Simulation summary

With r2SCAN+rVV10, we obtain for polar orthorhombic (Pca21) HfO2 with Pr on 6.25% of the cation sites and compensating vacancies on 1.56% of the O sites (stress-free, one quasi-random Hf30Pr2O63 cell) an average Z*_Born(Pr) of 4.17 e, an average Z*_Born(Hf) of 5.18 e and an average Z*_Born(O) of -2.60 e.